Computed values

| Crystal | System | Functional | Remark | Principal ¹⁷⁷Hf hyperfine value (smallest in size) [MHz] | Principal ¹⁷⁷Hf hyperfine value (middle in size) [MHz] | Principal ¹⁷⁷Hf hyperfine value (largest in size) [MHz] |
|---|---|---|---|---|---|---|
| monoclinic hafnium dioxide | pair made of a substitutional scandium impurity at the hafnium site and a hydrogen interstitial, charge +1, spin 1/2, about C1 symmetry, nucleus: Hf with 7 O at 2.05 to 2.21 Å, 2.19 Å from the atom with the most spin | HSE06 | the isotropic part lacks core polarization | -15.1 | -15.5 | -17.7 |